First-principles data

When Fe₂MoVAs₄ (Pm) is calculated with r2SCAN, the average V-site bond length (6 nearest neighbors) is 2.517 Å. We ran rev-vdW-DF2 on VAlSe₄ (P2/m) and found that its average V-site bond length (6 nearest neighbors) is 2.492 Å. When GaVO4 (C2/m) is calculated with r2SCAN, the average V-site bond length (6 nearest neighbors) is 1.930 Å. When V₂UO₆ (C2/m) is calculated with PBEsol, the average V-site bond length (6 nearest neighbors) is 1.939 Å. When VNbSe₄ (Pm) is calculated with r2SCAN+D3(BJ), the average V-site bond length (6 nearest neighbors) is 2.528 Å. We ran rev-vdW-DF2 on VHf₂Te₆ (C2/m) and found that its average V-site bond length (6 nearest neighbors) is 2.768 Å. We ran r2SCAN on V₃Cd₂O₈ (C2/m) and found that its average V-site bond length (6 nearest neighbors) is 1.950 Å. When PtSnVTe₆ (Cm) is calculated with r2SCAN, the average V-site bond length (6 nearest neighbors) is 2.771 Å. We ran PBEsol on VTiCr₂N₄ (Cm) and found that its average V-site bond length (6 nearest neighbors) is 2.056 Å. When Hf2VSe4Te2 (Cm) is calculated with r2SCAN+D3(BJ), the average V-site bond length (6 nearest neighbors) is 2.636 Å. We ran r2SCAN+D3(BJ) on VWS₄ (Cm) and found that its average V-site bond length (6 nearest neighbors) is 2.352 Å. We ran r2SCAN on VLa₄P₂Se (P2/m) (remark: not the ground state) and found that its average V-site bond length (6 nearest neighbors) is 3.169 Å.